Computed values

Compound & Symmetry & Case & Theory & Remark & Isotropic HFCC of ²⁹Si [MHz] & Anisotropic ²⁹Si hyperfine constant b (A∥ = a + 2b) [MHz] \\
\hline
4H-SiC & P63mc & vacancy of Si next to interstitial O, 4H polytype, charge -1, spin 1/2, on the hexagonal site of Si, about Cs symmetry, nucleus: Si with 4 C at 1.84 to 1.90 Å, 1.84 Å from the atom with the most spin & HSE06 & the isotropic part lacks core polarization & 29.6 & 0.53 \\
alpha-quartz SiO₂ & P3₂21 & vanadium replacing Si, charge 0, spin 1/2, about C2 symmetry, nucleus: Si with 4 O at 1.61 to 1.62 Å, 3.18 Å from the atom with the most spin, mean of 2 alike & DD-PBE0 on HSE06 geometries & the isotropic part lacks core polarization & -1.52 & -0.70 \\
diamond cubic Si & Fd3̄m & B–S complex (BSi–SSi), charge 0, spin 1/2, about C3v symmetry, nucleus: Si with 4 Si at 2.35 to 2.36 Å, 5.58 Å from the atom with the most spin, mean of 3 alike & PBEsol on HSE06 geometries & probably depends on the cell's size; the isotropic part lacks core polarization & -21.6 & -0.70 \\
β-Si₃N₄ & - & As replacing N (AsN), charge +1, spin 1/2, on the N site with 3 Si at a mean 1.73 Å, about C3h symmetry, nucleus: Si with 4 N at 1.73 to 1.77 Å, 3.38 Å from the atom with the most spin, mean of 6 alike & PBEsol on HSE06 geometries & this charge is never the stable one; the isotropic part lacks core polarization & 2.52 & -0.49 \\